Calculated properties

- LiHoMgWN4 (Pc): DFT (PBEsol) largest coupling of a shear thickness vibration 38.3 %, largest transverse coefficient e31,f of a clamped film 2.06 C/m², largest harvesting figure e31,f²/ε 31.5 GPa
- Zn16Zr15TiN32 (Pm): DFT (r2SCAN) largest coupling of a shear thickness vibration 25.8 %, largest transverse coefficient e31,f of a clamped film 2.15 C/m², largest harvesting figure e31,f²/ε 26.8 GPa